First-principles data

Task: estimate the r²SCAN+rVV10 result for free-standing monolayer 1H-MoS2 with three empty S columns encircling one ring and one adsorbed Rh atom (adatom at its binding site).
Answer: Bader charge of Rh -0.43 e, Hirshfeld moment of Rh 0.53 μB, net spin moment 1 μB and shortest Rh-Mo distance 2.43 Å

Q: What does rev-vdW-DF2//r²SCAN+rVV10 give for the reaction O-H* + (O)2InMe* → (O)3In* + CH4 (later ligand exchange; following O-H* + InMe3 → O-InMe2* + CH4 and then O-H* + O-InMe2* → (O)2InMe* + CH4; the grafted In is bonded to two O of the surface) on OH-covered a-SiO2 with 4.1 OH nm⁻² (lateral cell area of 1.45 nm²) (remark: r2SCAN+rVV10 missed its lab check on barriers; may be largely strain; one patch of a glass that a learned potential made)?
A: The activation barrier (from the start of the path) is 1.39 eV and the overall barrier (largest rise from any state to a later one, desorption included) is 1.43 eV.